monoclinic HfO2 (space group P21/c), Ag migration by the interstitial mechanism, path: the lowest for long-range travel within one plane, charge +2 by HSE (remark: a rival form or path lies close; the supercell may bias an open shell's anisotropy; not checked against measurements) => slope of migration energy vs. tensile biaxial strain in the (001) plane -172 meV/%, strain coefficient of the migration energy under uniaxial tension along [100] -17 meV/%